Calculated properties

formula & theory & remark & result \\
\hline
CuPd(110) on LaGaO3(010) (orthorhombic perovskite structure) & r2SCAN+rVV10 & - & film–substrate separation 1.62 Å \\
junction between barium stannate and Sr₀.₅Pb₀.₅SnO₃, strained to Sr₀.₅Pb₀.₅SnO₃ (001) & a dielectric-dependent hybrid+SOC & this method failed a lab check: barrier for electrons & conduction band offset Ec(Sr₀.₅Pb₀.₅SnO₃) − Ec(BaSnO₃) 0.888 eV \\
zinc selenide (110) covered by AlInP₂(100) [zincblende (110)] & r2SCAN+rVV10 with dielectric-dependent hybrid r2SCAN band edges & not checked against measurements & valence band offset Ev(AlInP₂) − Ev(ZnSe) 0.64 eV; conduction band offset Ec(AlInP₂) − Ec(ZnSe) 0.26 eV \\
Ba₂OTe(001) covered by tetragonal hafnium oxide (001) & r2SCAN+rVV10 with HSE06 band edges & - & valence band offset Ev(HfO₂) − Ev(Ba₂OTe) -2.88 eV; conduction band offset Ec(HfO₂) − Ec(Ba₂OTe) 1.01 eV \\